Computed values

Pb0.875Cr0.125S [Fm-3m], randomly substituted solid solution
functional: r²SCAN+rVV10
mean nearest neighbour distances (Pb–S): 2.97 Å
mean nearest neighbour distances (Cr–S): 2.70 Å

Mg0.938Cu0.062O [Fm-3m], randomly substituted solid solution
functional: DFT-r2SCAN
mean nearest neighbour distances (Mg–O): 2.10 Å
mean nearest neighbour distances (Cu–O): 2.12 Å

V0.5Mn0.5O2 [P4_2/mnm], randomly substituted solid solution
functional: r²SCAN+U
mean nearest neighbour distances (V–O): 1.92 Å
mean nearest neighbour distances (Mn–O): 1.90 Å

LaTi0.75Co0.25O3 [Pnma], randomly substituted solid solution
functional: r²SCAN+U
mean nearest neighbour distances (Ti–O): 2.02 Å
mean nearest neighbour distances (Co–O): 2.11 Å